First-principles data

In3PbRu2 [#69] was studied in r2SCAN+SOC, where its calculated energy band gap equals 0.00 eV. palmierite-type Ba3Nb2O8 [#166] (pressure: 4.5 GPa) was studied in M08-SO, where its calculated energy band gap equals 8.33 eV. Within rev-vdW-DF2, Br6CdGe2 [#12] (using the PbGe2Br6 cell parameters) is found to have a calculated energy band gap of 2.39 eV. Within BEEF-vdW, Hf2PtSe10Zr2 [#156] (-1.5% strain applied along the [11-20] axis) is found to have a calculated energy band gap of 0.16 eV.